At the r2SCAN level, BaPdAuZn (space group R3m) shows a nearest neighbours (Pd–Zn) of 2.62 Å, a nearest neighbours (Au–Zn) of 2.68 Å and a nearest neighbours (Ba–Pd) of 3.31 Å.
At the r2SCAN+U level, monoclinic MoNb2O6 (space group P2/c) shows a nearest neighbours (Nb–O) of 1.94 Å and a nearest neighbours (Mo–O) of 2.11 Å.
At the r2SCAN level, triclinic SiO2 (space group P-1) shows a nearest neighbours (Si–O) of 1.60 Å.
At the r2SCAN level, orthorhombic Zn5Au7Ca (space group Imm2) shows a nearest neighbours (Au–Zn) of 2.62 Å, a nearest neighbours (Zn–Zn) of 2.62 Å and a nearest neighbours (Ca–Au) of 3.03 Å.